First-principles data

When the etch step *AlCl + *OH + HCl(g) → *AlCl-Cl + H2O(g) (HCl turning OH into H2O) on chlorinated α-Al2O3(0001), with 5.1 terminal Cl and 5.1 bridging OH per nm² (lateral cell area of 1.37 nm²) is calculated with r2SCAN+rVV10 (remark: not checked against measurements), the adsorption energy before reaction (negative if bound) is -0.19 eV and the reaction energy (from the separated reactants to the separated products) is 1.15 eV.
When the etch step (*Si)2(*SiF)GeF + F(g) → (*Si)2GeF2 + *SiF• (F• breaking the Ge-Si dimer bond, from the Ge side; Ge in place of the reacting Si atom) on Si(100)-(2×1):F with one F on each dimer atom (lateral cell area of 1.18 nm²) is calculated with rev-vdW-DF2//r2SCAN+rVV10 (remark: not checked against measurements), the reaction energy (from the separated reactants to the product) is -3.34 eV.
We ran B2GP-PLYP-D3(BJ)//ωB97X-D3(BJ) on the gas-phase dissociation InF3(PMe3) → InF3 + PMe3 (remark: not checked against measurements) and found that its bond dissociation energy at 0 K is 1.75 eV.
When an O atom (bonded to C, and to Al of the surface; accepting an H bond from O) of intact adsorbed acetylacetone (enol) on bare (111)-oriented aluminum surface (adsorbed at an areal density of 0.91/nm²) is calculated with RPBE ΔSCF on r2SCAN+rVV10 geometries (remark: its lab check passed, but had no case like this), the core-level O 1s binding energy (from the Fermi level, calibrated to one measured line) is 531.36 eV.